Computed values

According to DFT-PBEsol, the band of the rock of CH3 bonded to O (4 modes per cell) at the reacting site after the step O-H* + SiPh(OMe)3 → O-SiPh(OMe)2* + MeOH on hydroxylated (0001) surface of α-Al2O3 at a bridging OH coverage of 15.3 nm⁻² (1.4 nm² per periodic cell) (remark: not checked against measurements; the product may have lower forms; rough, from few k-points) has an absolute IR intensity A per cell (E ∥ surface, both directions summed) of 110 km/mol.
According to HSE06 on r2SCAN geometries, an In atom (bonded to 5 O; to 6 O without the defect; 2.42 Å from the defect) at an O vacancy holding two H (charge +2; as one H on metal and a hydroxyl; the missing O was bonded to 4 In; nearest metals In at 1.9 Å, In at 2.4 Å, In at 2.5 Å, In at 2.9 Å and Zn at 3.5 Å) in amorphous ternary oxide containing indium and zinc in a mole ratio of 2 to 1 (remark: such values missed their lab check, which had only other elements; a learned potential made the glass) has a ¹¹⁵In quadrupolar coupling constant C_Q of 178 MHz.
At the DFT-r2SCAN level, an O atom (bonded to 2 In and 1 Ga; 3.34 Å from the defect) at an O vacancy (charge 0; the missing O was bonded to 3 Ga; nearest metals Ga at 1.6 Å, Ga at 2.5 Å, Zn at 2.6 Å, Ga at 2.6 Å and Ga at 3.3 Å) in a-In–Ga–Zn–O with cation ratio In:Ga:Zn = 1:3:2 (remark: such values missed their lab check; a learned potential made the glass) shows a ¹⁷O quadrupolar coupling constant C_Q of 6.22 MHz and an asymmetry parameter of the nuclear quadrupole interaction of 0.26.
At the DFT-r2SCAN level, an O atom (bonded to 1 Ga and 2 Zn; 3.57 Å from the defect) at interstitial H (charge +1; as a hydroxyl; nearest metals Zn at 2.4 Å, Zn at 2.5 Å, Zn at 2.6 Å, Zn at 3.2 Å and Zn at 3.2 Å) in amorphous Ga-Zn oxide (Ga:Zn = 1:2) (remark: such values missed their lab check; a learned potential made the glass) shows a ¹⁷O quadrupolar coupling constant C_Q of -3.47 MHz and an asymmetry parameter of the nuclear quadrupole interaction of 0.69.
According to LAK on r2SCAN geometries, an O atom (bonded to 3 Ga; 3.33 Å from the defect) (the lower in coupling of 2 such) at an O vacancy holding one H (charge +1; as H on metal; the missing O was bonded to 3 Ga; nearest metals Ga at 1.8 Å, Ga at 2.1 Å, Ga at 2.4 Å, Ga at 3.2 Å and Ga at 3.5 Å) in amorphous Ga2O3 (remark: such values missed their lab check; a learned potential made the glass) has a ¹⁷O quadrupolar coupling constant C_Q of 4.30 MHz.
At the PBEsol ΔSCF on r2SCAN+rVV10 geometries level, a C atom (in CHO2; bonded to H and 2 O) of reacted HCOOH (split into CHO2 (on La) and H (on O)) on clean (0001) surface of hexagonal La2O3 (0.83 nm⁻² coverage) (remark: its lab check passed, but had no case like this; other products may be lower; a little less sure, as it converged slowly) shows a C 1s BE (vs. E_vac of the adsorbate-free surface, one-point calibration to experiment) of 292.93 eV.
At the r2SCAN+rVV10 level, Be-doped polar orthorhombic Hf0.5Zr0.5O2 (Pca2₁) with Be on 3.12% of cation sites and charge-compensating vacancies on 1.56% of O sites (on a (111) polar-phase template at 0% epitaxial strain, in its own energetically favored orientation, one Zr16Hf15BeO63 quasirandom configuration) (remark: not checked against measurements) shows a minimum pseudocubic lattice parameter of 5.045 Å, a b_pc (a_pc ≤ b_pc ≤ c_pc) of 5.076 Å and a longest pseudocubic lattice parameter of 5.246 Å.
At the CCSD(T)//ωB97X-D3(BJ) level, the gas-phase dissociative electron attachment e⁻ + Mg(OH)(acac) → Mg(acac) + OH⁻ (acac: acetylacetonato) (remark: not checked against measurements) shows an E_th (thermochemical, 0 K) of 3.18 eV.
At the DFT-HSE06 level, near-interface oxygen vacancy in a-Y2O3/a-SiO2 (site in the amorphous SiO2 film, 3.0 Å off interface 1, CN = 2 (Si)) (remark: one site in one model) shows a net spin moment of the cell at charge +1 of 1 μ_B, a R_min(Si-Si) across the vacancy (charge +1) of 2.69 Å and a highest Hirshfeld atomic spin density, on Si, q = +1 of 0.29 μ_B.
At the r2SCAN+rVV10 level, diffusion of the pair of substitutional S and a vacancy on Si sites along the coincidence interface of C54 TiSi2(001) with two sheets of graphene (matched at 1:4 surface cells, rotated by 0.1°, graphene strained by -2.8% and -3.4%, with a the shortest axis and c the longest) (remark: the same calculation in r2SCAN missed its lab check; an idealized interface) shows a segregation energy relative to the same defect in bulk TiSi2 (negative = favourable) of -3.03 eV.
At the DFT-HSE06 level, Zr on Y's site next to interstitial H in cubic Y2O3 (Ia-3) (charge -1, spin 1/2, on the Y site with 6 O at a mean 2.28 Å, about C1 symmetry, nucleus: O with 1 Zr at 2.17 Å and 3 Y at 2.25 to 2.32 Å, 2.17 Å from the atom with the most spin) shows a smallest-magnitude principal value of the ¹⁷O hyperfine tensor of -3.47 MHz, an intermediate-magnitude principal value of the ¹⁷O hyperfine tensor of -3.57 MHz, a ¹⁷O A-tensor eigenvalue of largest magnitude of -13.4 MHz and a core-polarisation term of the isotropic ¹⁷O HFCC of 1.66 MHz.
According to HSE06 on r2SCAN geometries, 3C-SiC (F-43m) with Ti on 3.12% of the Si sites (1.5×10²¹ cm⁻³) (periodic array of neutral dopants, at the undoped r2SCAN lattice, no spin-orbit coupling) (remark: not checked against measurements) has a zone-folding-corrected conduction-band group velocity relative to the undoped band's, at the Fermi level that one electron per dopant would give of 0.91, a fraction of spectral weight remaining in the unfolded conduction band at the one-electron-per-dopant filling level of 88 %, a relative Ti weight in conduction-band states at the one-electron-per-dopant filling level of 14 % and a projected weight of the undoped conduction band on the atom to be replaced, at the level one electron per dopant would reach of 2.2 %.
At the DFT-r2SCAN level, an In atom (bonded to 6 O at 2.07 to 2.27 Å) in amorphous In2O3 (defect-free, quenched sample 7) (remark: such values missed their lab check, which had only other elements; a learned potential made the glass) shows a ¹¹⁵In quadrupolar coupling constant C_Q of 92 MHz and an asymmetry parameter of the nuclear quadrupole interaction of 0.63.
According to RPBE, an isolated C adatom on the bare RuAl(110) surface (remark: not checked against measurements) has an adatom binding energy relative to the free atom (negative = bound) of -7.092 eV.
At the r2SCAN+rVV10//rev-vdW-DF2 level, H adatom on Rh(211) already carrying 5.6 CO species/nm² (slab cell with a surface area of 1.07 nm²) (remark: the same calculation in rev-vdW-DF2 missed its lab check on clean surfaces; the slab's lower magnetic state isn't used) shows a formation energy referenced to gas-phase H2 of -0.57 eV and a ΔE_ads relative to the clean surface (positive = weaker adsorption) of 0.11 eV.
According to LAK on r2SCAN geometries, a Ga atom (bonded to 4 O; 3.52 Å from the defect) at interstitial H (charge -1; as H on metal; nearest metals Ga at 1.7 Å, In at 1.8 Å, Zn at 3.0 Å, In at 3.0 Å and Zn at 3.1 Å) in a-In–Ga–Zn–O with cation ratio In:Ga:Zn = 2:1:2 (remark: such values missed their lab check; a learned potential made the glass; usually not the lowest form at this charge; includes a lasting rearrangement of the glass) has a NQCC C_Q for Ga-71 of -13.3 MHz.
According to DD-PBE0 on HSE06 geometries, chromium incorporated on the titanium sublattice (CrTi) in anatase TiO2 (I41/amd, no. 141) (q = +1, S = 1/2, approximate Cs symmetry) has a net spin magnetization summed over all Cr sites of 1.11 electrons, a net spin magnetization summed over all O sites of -0.14 electrons and a net spin magnetization summed over all Ti sites of 0.03 electrons.
At the r2SCAN+rVV10 level, boron incorporated on the selenium sublattice (BSe) in cristobalite-like GeSe2 (I-42d, no. 122) shows a N_unpaired (q = -1) of 0.0, a N_unpaired (q = -2) of 1, a N_unpaired (q = -3) of 0.0 and a m_loc(B), q = -2, PAW-sphere projection of 0.01 μ_B.
According to DD-RSH-CAM + a hydrogenic model with r2SCAN's band mass, carbon incorporated on the phosphorus sublattice (CP) in ordered Ga0.75Al0.25P (P-43m, no. 215) (chemically ordered alloy) (remark: this method missed its lab check) has a (0/-1) defect level above the top of the valence band of 0.08 eV and a (0/-1) defect level below the bottom of the conduction band of 2.30 eV.
According to r2SCAN+rVV10, the band of the Si-H stretch of SiH bonded to three Si (2 modes per cell) beside the reacting site before the step SiH2Cl2(g) → SiH2Cl* + Cl* (at two bonded surface atoms (bare Ge and bare Ge)) on Si(110) slab with H atoms on the remaining surface sites (1.3 nm² per periodic cell) (remark: not checked against measurements) has a per-cell infrared absorption intensity for light polarized normal to the surface of 26 km/mol.
According to r2SCAN+rVV10, a surface O atom (bonded to Ir, and to C of the adsorbate; 0.8 Å above the adsorbate-free surface's top heavy atom) beside intact adsorbed C2H2 on Ir(111), with a quarter layer of O in fcc hollows (2×2) (coverage 0.98 per nm²) (remark: a bond of the surface opens) has an O–Ir bond length of 2.08 Å and an O(surface)-C(adsorbate) bond distance of 1.26 Å.
According to DD-r2SCAN + one-dimensional multiphonon theory with HSE06 coupling, the zirconium-zirconium pair (ZrSi–ZrSi) in alpha-quartz SiO2 (P3221, no. 154) (net spin moment: 1 μB for charge +1, 0 μB for charge 0) (remark: it has rearranged away from the named sites; the pair isn't bound at some charges; one vibration describes it poorly; from an extrapolated curve; other routes probably dominate; such values missed their lab check badly, and real capture can be far faster) has a direct nonradiative multiphonon hole capture cross section at T = 300 K, initial charge state 0 of 1.4e-15 cm².
According to harmonic transition-state theory on RPBE//rev-vdW-DF2, *PFO → *PO + *F over Co(0001) has a log10 of the forward rate coefficient in s⁻¹ at 200 °C of 5.9, a log10 of the forward rate coefficient in s⁻¹ at 300 °C of 7.3, a log10 of the forward rate coefficient in s⁻¹ at 400 °C of 8.2 and a log10 of the reverse rate constant in s⁻¹ at 300 °C, per site at unit coverages of 6.4.
According to PBEsol on r2SCAN geometries, Si on Ti's site (in the electrode's outer plane that the polarization points towards; nearest its centre are Si at 0.0 Å, N at 1.8 Å and O at 1.8 Å) in a stack of TiN(111)/orthorhombic Hf0.5Zr0.5O2/TiN(111) stack with 5.6 additional O atoms per nm² (remark: atoms' shifts narrowly missed their lab check; one small model of the interface; the oxide has a head-to-head domain wall) has an initial-state contribution to the defect-induced N 1s binding-energy shift of an atom 1.8 Å from the defect's center of -0.18 eV, an initial-state contribution to the defect-induced O 1s binding-energy shift of an atom 1.8 Å from the defect's center of 0.10 eV, an initial-state N 1s core-level shift (CLS) in binding energy due to the defect for a single atom at 1.9 Å from its centre (lower in value of 2 inequivalent sites there) of -0.22 eV, an initial-state N 1s core-level shift (CLS) in binding energy due to the defect for a single atom at 1.9 Å from its centre (higher in value of 2 inequivalent sites there) of -0.14 eV, an initial-state contribution to the defect-induced O 1s binding-energy shift of an atom 1.9 Å from the defect's center of 0.17 eV and an initial-state contribution to the defect-induced O 1s binding-energy shift of an atom 2.6 Å from the defect's center of -0.26 eV.
At the r2SCAN+rVV10 level, the reaction AsH2* → AsH* + H* (decomposition of an adsorbed fragment; the group's H moves to a surface As atom that is three or more bonds from its site) at two bonded surface atoms (In-AsH2 and As-H) on otherwise clean InAs(110) (1.57 nm² cell) (remark: the surface rearranged as it relaxed) shows a d(H-As) of the new bond, product of 1.51 Å.
According to HSE06 on r2SCAN geometries, an O atom (bonded to 1 In and 2 Ga at 1.88 to 2.14 Å) in amorphous ternary oxide containing indium and gallium in a mole ratio of 2 to 1 (quenched structure 4, no defects) (remark: such values missed their lab check; a learned potential made the glass) has a ¹⁷O quadrupolar coupling constant C_Q of 3.91 MHz.
According to r2SCAN-D4//ωB97X-D3(BJ) (ωB97X-V for some structures), the gas-phase silylation MoOF4 + SiHCl3 → MoO(SiCl3)F3 + HF (remark: not checked against measurements) has a H(TS) − H(separated reactants) at 298 K on the singlet (S = 0) surface of 184.2 kJ/mol.
According to binary-encounter-Bethe (BEB) theory on G0W0 levels//ωB97X-D3(BJ), gaseous AlH2(NMe2) (name: (dimethylamido)dihydridoaluminium) (remark: not checked against measurements) has a total ionization cross section at an incident electron energy of 10 eV of 0.183 Å², a total ionization cross section at an incident electron energy of 12 eV of 0.635 Å², a total ionization cross section at an incident electron energy of 15 eV of 2.03 Å², a total ionization cross section at an incident electron energy of 20 eV of 5.01 Å², a total ionization cross section at an incident electron energy of 30 eV of 9.06 Å² and a total ionization cross section at an incident electron energy of 50 eV of 12.0 Å².
At the HSE06 on r2SCAN geometries level, an O atom (bonded to 1 In and 2 Ga at 1.84 to 2.33 Å) in amorphous In-Ga oxide (In:Ga = 1:5) (defect-free, quenched sample 3) (remark: such values missed their lab check; a learned potential made the glass) shows a ¹⁷O quadrupolar coupling constant C_Q of 5.58 MHz.
According to DFT-r2SCAN, an O atom (bonded to 3 In and 1 Zn; 3.03 Å from the defect) at interstitial H (charge -1; as H on metal; nearest metals In at 1.9 Å, In at 2.1 Å, Zn at 2.7 Å, Zn at 2.9 Å and In at 3.1 Å) in a-In–Ga–Zn–O with cation ratio In:Ga:Zn = 5:1:6 (remark: such values missed their lab check; a learned potential made the glass; usually not the lowest form at this charge; the sign means little, as η is near 1) has a ¹⁷O quadrupolar coupling constant C_Q of -3.62 MHz and an asymmetry parameter of the nuclear quadrupole interaction of 0.97.
According to PBE0-D4//rev-vdW-DF2, the sublimation Ca2(iPr-guan)4(s) → Ca2(iPr-guan)4(g) (P-1 molecular solid, 2 f.u. in each primitive cell, hypothetical packing borrowed from the analogous strontium compound) (remark: the same calculation in rev-vdW-DF2 missed its lab check on differences between like compounds) has an E_sub (no ZPE or thermal corrections) of 150.4 kJ/mol, a ΔH_subl at 298 K (est., static energy less 2RT) of 145.5 kJ/mol and a D4 dispersion contribution to the static sublimation energy of 189.7 kJ/mol.
According to DD-r2SCAN + one-dimensional multiphonon theory with HSE06 coupling, manganese incorporated on the silicon sublattice (MnSi) in 3C-SiC (net spin moment: 3 μB for charge 0, 4 μB for charge -1) (remark: from an extrapolated curve; such values missed their lab check badly, and real capture can be far faster) has a direct multiphonon electron capture cross-section at 300 K, charge state 0 of 1.8e-16 cm².